Calculated properties

layer-ordered wurtzite AlN with Y on 8.33% of cation sites, filling one basal plane after the next adjacent one, stress-free, Al44Y4N48 cell, lowest unconstrained path found for polarization reversal in 48 formula units; r²SCAN (remark: not checked against measurements); switching barrier E$_{b}$ 79.6 meV per formula unit
amorphous mixed oxide of indium, gallium and zinc in the atomic proportions 1:3:6, Ga atom (bonded to 4 O; 3.81 Å from the defect) at an O vacancy (charge +2; the missing O was bonded to 1 Ga and 3 Zn; nearest metals Zn at 2.0 Å, Zn at 2.0 Å, Ga at 2.2 Å, Zn at 2.8 Å and Ga at 3.0 Å); r²SCAN (remark: not checked against measurements; a learned potential made the glass; includes a lasting rearrangement of the glass; without the cell's charged background, about 0.2 eV higher per unit of positive charge; with the core hole its sign may differ); initial-state contribution to the Ga 1s binding energy shift from the average over Ga atoms in the defect-free film -0.19 eV; Ga 1s binding energy shift in the initial-state approximation, relative to the same atom without the defect -0.36 eV
diamond cubic Si in Fd-3m, defect pair of Se at a substitutional site and B at a substitutional site (SeSi–BSi), charge 0, spin 1/2, about Cs symmetry; PBEsol on HSE06 geometries (remark: probably depends on the cell's size); integrated spin density summed over all B sites 0.07 electrons; integrated spin density summed over all Se sites 0.04 electrons; integrated spin density summed over all Si sites 0.89 electrons
Σ17 (530)[001] symmetric tilt boundary in bcc tungsten containing chlorine impurities, substituting for W, 1.14 solute atoms per nm²; PBEsol with spin–orbit coupling + Landauer transport (remark: the same calculation in r2SCAN missed its lab check on pure metals' clean boundaries; may not be converged); additional specific resistance due to the solute -0.040 fΩ m²; resistance-area product 1.58 fΩ m²; electron reflection coefficient R (mean) 55.3 %; Landauer conductance per unit area 0.3494 ×10¹⁵ S/m²
TiN(111), with a full layer of NH in the places of the next N, C atom (in C2H5Zn; bonded to 3 H and C) of the adsorbed product of the step N-H* + ZnEt2 → N-ZnEt* + C2H6, coverage 1.08 per nm²; RPBE ΔSCF on r2SCAN+rVV10 geometries (remark: its lab check passed, but had no case like this; an idealized termination; the product may have lower forms; the hole is probably overscreened in this small cell); E$_{B}$(C 1s) (E$_{F}$ = 0, calibrated to one experimental line) 285.73 eV
SiO2 on Si(001) (model 2), Si dangling bond (backed by three Si, a model of the Pb1 centre) with added H near the interface, 1.1 Å into the Si from interface 2; HISS (remark: one site in one model; a lower structure may be missing; the same calculation in HSE06 missed its lab check); E$_{b}$(H) at constant q = 0 (vs. free H atom, E$_{b}$ > 0 means bound) 3.37 eV; E$_{b}$ vs. free H atom (E$_{F}$ = E$_{V}$ of Si, positive if bound) 3.22 eV; BE relative to gas-phase atomic H (E$_{F}$ = (E$_{C}$ + E$_{V}$)/2 of Si, positive = favorable binding) 3.37 eV; binding energy referenced to a single H atom in vacuum (n-type limit with E$_{F}$ at the Si CBM, positive for exothermic binding) 3.37 eV
zinc-blende ZnTe, Cu-for-Zn substitution (CuZn), in its lowest form at each charge; HSE (remark: not checked against measurements); V$_{rel}$ (q = 0) -6.8 Å³; lower bound over defect orientations of the formation energy change per unit tensile biaxial strain in the (001) plane, defect charge 0 -25 meV/%; max. slope of formation energy vs. (001) biaxial tensile strain across orientational variants of the defect, charge 0 41 meV/%; strain derivative of the defect formation energy for uniaxial stress along [110] (tensile strain positive), charge state 0, minimum over defect orientations -12 meV/%; rate of change of the formation energy with uniaxial-stress tensile strain along [110], q = 0, highest value over orientations 20 meV/%
amorphous mixed oxide of indium, gallium and zinc in the atomic proportions 3:1:1, In atom (with a share of the trapped electrons; neighbours O at 2.11, 2.17, 2.40 and 2.42 Å; nearest metal Zn at 2.57 Å; 2.39 Å from the defect) at an O vacancy holding one H (charge -1; as H on metal; the missing O was bonded to 2 In and 2 Zn; nearest metals Zn at 1.7 Å, Zn at 1.9 Å, In at 2.4 Å, Zn at 2.5 Å and Ga at 3.2 Å); r²SCAN (remark: a learned potential made the glass; it may ionize in a larger cell; metals trap two of the electrons, and in HSE06 such forms are almost never as stable as charge +1; includes a lasting rearrangement of the glass); Δn$_{s}$ in the atomic sphere relative to the same atom without the defect 0.22
alpha-Al2O3 in R-3c, C on O's site next to F on O's site, charge +1, spin 1, about C1 symmetry; DD-PBE0 on HSE06 geometries (remark: such values missed their lab check; the ground state is unsure; not corrected for spin contamination; values under 150 MHz may be the supercell's); spin-spin dipolar zero-field splitting parameter D 21293 MHz; magnitude of the spin-spin contribution to the fine-structure parameter E 130 MHz
HfC in Fm-3m, Li-for-Hf substitution (LiHf), rich limits set by the pure elements or spontaneous vacancies, ignoring other compounds; optB86b-vdW on r2SCAN geometries (remark: not checked against measurements); heat of solution of bulk lithium at the Hf-rich limit 5.43 eV; heat of solution of bulk lithium at the C-rich limit 4.02 eV
diamond (C), defect pair of H in an interstitial position and B at a substitutional site (H$_\text{i}$–B$_\text{C}$), net spin 0 μB at charge 0 and 1 μB at charge -1; r²SCAN (remark: the pair isn't bound at some charges; this method missed its lab check); (0/−1) CTL above the VBM 3.52 eV; (0/−1) CTL below the CBM 0.84 eV
α-quartz SiO$_{2}$, Sc-for-Si substitution (ScSi); DD-RSH-CAM (remark: less sure for a partly filled d or f shell; the carriers may be the host's own; a charge may not be stable; the host's gap may be too wide; this method missed its lab check); (+1/0) CTL above the VBM 2.97 eV; (+1/0) CTL below the CBM 8.00 eV